{"compound": "ZnInGaO4", "space_group": "R3m", "system": "interstitial Fe, ordered model, charge +3, 5 unpaired electrons", "method": "DFT-HSE06", "d(Fe–O) to the closest O atom [Å]": 1.95, "spring constant for stretching between iron and the closest oxygen atom [eV/Å²]": 6.1, "d(Fe–O) for the 2nd–3rd nearest O atoms [Å]": 1.96, "Fe–O stretching force constant for the 2nd to 3rd nearest O atoms [eV/Å²]": 5.6, "4th shortest Fe–O interatomic distance [Å]": 2.22, "bond-stretching force constant k between Fe and its 4th closest O atom [eV/Å²]": -1.1}
{"compound": "monoclinic Ga2O3", "system": "Fe_Ga, octahedral Ga site, charge +2, 3 unpaired electrons", "method": "DFT-r2SCAN", "iron–oxygen separation for the 5th to 6th closest neighbouring oxygen atoms [Å]": 1.96, "k_stretch(Fe–O) for the 5th–6th nearest O [eV/Å²]": 2.7}